{"compound": "isolated slab with 2 metal-atom layers built from bulk P42/nmc Hf0.5Zr0.5O2 in the (001) orientation", "system": "2 H2O adsorbed on each side of the slab per 26 Å² cell, Hf and Zr on alternating planes, indexed to a 3.6 × 3.6 × 5.2 Å bulk cell", "method": "PBEsol on r²SCAN+rVV10 geometries", "remark": "the same calculation in r2SCAN+rVV10 missed its lab check; it may have no barrier to the lower form; the bare film was held to its symmetry; only metastable", "average adsorption energy E_ads per H2O molecule, referenced to the clean slab (negative if favourable) [eV]": -1.112}
{"compound": "a free-standing (100) film of 6 cation layers cut from antipolar orthorhombic (Pbca) HfO2", "system": "indexed on a 10.0 × 5.2 × 5.0 Å cell, with 1 × (O replaced by NH) on each face per 26 Å² cell", "method": "one-shot HSE06 on r²SCAN+rVV10 orbitals and geometries", "remark": "not checked against measurements; the bare film is only metastable", "substitution energy relative to the clean slab, per O replaced by NH, with NH3 as reactant and H2O as by-product (negative if exothermic) [eV]": 1.033}
{"compound": "slab model of the antipolar orthorhombic Pbca ZrO2 (100) surface (free-standing, 6 cation layers)", "system": "Miller indices referred to a 10.1 × 5.3 × 5.1 Å cell, 4 H2O adsorbed per 27 Å² surface cell on each side", "method": "HSE06 on r²SCAN+rVV10 geometries", "remark": "the same calculation in r2SCAN+rVV10 missed its lab check; the bare film is only metastable", "average adsorption energy E_ads per H2O molecule, referenced to the clean slab (negative if favourable) [eV]": -1.000}
{"compound": "a free-standing (10-10) film of 4 cation layers cut from hexagonal (P-3m1) La2O3", "system": "indexed on a 3.9 × 3.9 × 6.1 Å cell, 2×1 cell, with 2 H2O taken up on each face per 48 Å² cell", "method": "LDA on r²SCAN+rVV10 geometries", "remark": "the same calculation in r2SCAN+rVV10 missed its lab check; the bare film is only metastable", "average adsorption energy E_ads per H2O molecule, referenced to the clean slab (negative if favourable) [eV]": -2.363}
{"compound": "a free-standing (0001) film of 6 cation layers cut from wurtzite (P63mc) ZnO", "system": "2×2 cell, with 3 × (F⁻ added on the positive face and H⁺ added on the negative face) per 36 Å² cell", "method": "r²SCAN on r²SCAN+rVV10 geometries", "remark": "not checked against measurements; unsure, as the film's gap is nearly or fully closed in r2SCAN+rVV10; includes the effect of the field from its faces' net charge; the bare film is only metastable", "formation energy per pair of surface charges from the clean film and HF (negative when energetically favoured) [eV]": -1.909}
{"compound": "6-cation-layer free-standing (001) slab of C2/m θ-Al2O3", "system": "(2×1) cell, 1 groups of 3 O, each group replaced by 2 N, on each face per 34 Å² cell, indexed on a 11.8 × 2.9 × 5.6 Å cell", "method": "r²SCAN on r²SCAN+rVV10 geometries", "remark": "not checked against measurements", "oxygen-to-nitrogen exchange reaction energy of the bare film with NH3, evolving H2O, per 3 O replaced by 2 N (negative when favoured) [eV]": 5.540}